Simulation summary

Formula, Space group, Case, Method, Result, experimental value
RuTh2N3, Immm, -, r²SCAN, atomic volume 14.8 Å^3/atom, -
Pd3Pb2Se2, R-3m, -, r²SCAN, atomic volume 21.7 Å^3/atom, -
ScYSe2, R3m, -, "r2SCAN, from the optical spectrum", intraband plasma frequency 1.72 eV, -
AlHgS2, C2/m, -, DD-RSH-CAM with spin-orbit coupling, calculated band gap Eg 3.36 eV, -
BeGeO3, C2/m, -, r²SCAN, volumetric mass density 5.07 g/cm^3; energy above the lowest-energy combination of other phases 60 meV per atom; E_coh per atom 5.47 eV per atom, -
Cu3YO6, R-3m, nonmagnetic calculation, r2SCAN+rVV10, volumetric mass density 5.39 g/cm^3; E_coh per atom 4.69 eV per atom, -
Hg2IF3, Cm, -, HSE06, calculated direct band gap 1.75 eV, -
SiH2I2, Fmm2, -, r2SCAN+rVV10, heat of formation -0.23 eV per atom, -
AlCuMg, Imma, -, r²SCAN, "spectral bandwidth of optical hyperbolicity 0.00 eV; chroma in the L*a*b* color space 0.00; L* 88; colour coordinate a* 0.00; b* color value (+ yellow, − blue) 0.00; minimum plasma energy over polarizations 5.45 eV", -
Li2NaSb, F-43m, -, r²SCAN, optical dielectric constant 8.64; frequency of the softest optical mode at the Brillouin-zone center 100 cm^-1; highest zone-centre vibrational frequency including the LO shift 284 cm^-1; mean polar phonon frequency 100 cm^-1, -
Ag5Y3, P-62m, -, LDA, volumetric mass density 7.90 g/cm^3; DOS at EF 0.69 per eV per atom, -
Li2NaH3, P-3m1, -, r²SCAN, calculated band gap Eg 4.46 eV, -
Al5NiLi, P4/mmm, -, PBEsol, atomic volume 15.3 Å^3/atom, -
HfNiS2, P6_3mc, temperature: 300, Boltzmann equation in PET-MAD (on a structure that the potential relaxed and DFT didn't), "mean free path above which phonons carry half of the heat at 300 K (Boltzmann transport, machine-learned potential) 85.1 nm", -
delta-AlO2H, Pmn2_1, -, optB86b-vdW, heat of formation -2.42 eV per atom, "AlO2H (boehmite, Cmcm): formation enthalpy = -990.4 kJ/mol, or -2.566 eV/atom (298.15 K)"
KAu2Sn2, P4/nmm, -, r²SCAN, net magnetization 0.00 Bohr magnetons per atom, -
Fr2GeF6, Fm-3m, -, "HSE06, of the electrons alone, at long wavelengths", birefringence 0.000; refractive index n 1.410, -
Pb2SrCl6, P-62m, -, HSE06, calculated direct band gap 4.23 eV, -
Hf2SnB2, R-3m, -, r²SCAN, heat of formation -0.73 eV per atom, -
ReTaTi2, Fm-3m, -, r²SCAN, largest site-resolved magnetic moment 0.46 Bohr magnetons; saturation magnetisation μ_0M_s 0.00 T; abs((N_↑ − N_↓)/(N_↑ + N_↓)) at EF 0.0 %; ferromagnetic stabilization energy relative to the lowest competing magnetic order -8 meV per magnetic atom, -
Sn2Cu2Sr, C2/m, -, r²SCAN, net magnetization 0.00 Bohr magnetons per atom, -
Bi2PbS4, Imma, -, HSE06, calculated direct band gap 0.45 eV, -
Ti2O7C2, C2/m, -, r2SCAN+D4, atomic volume 17.7 Å^3/atom, -
HfCs2Cl6, P-3m1, -, r2SCAN+rVV10, heat of formation -2.41 eV per atom, -